Computed values

Within r²SCAN, an O atom (bonded to 2 In, 1 Ga and 1 Zn; 3.13 Å from the defect) at an O vacancy (charge 0; the missing O was bonded to 1 In, 1 Ga and 1 Zn; nearest metals Zn at 1.6 Å, Ga at 1.9 Å, In at 1.9 Å, Ga at 2.6 Å and Ga at 3.0 Å) in amorphous InGaZnO4 (remark: such values missed their lab check; a learned potential made the glass) is found to have a C_Q (e²qQ/h) of ¹⁷O of -1.61 MHz and a quadrupole asymmetry parameter η of 0.27.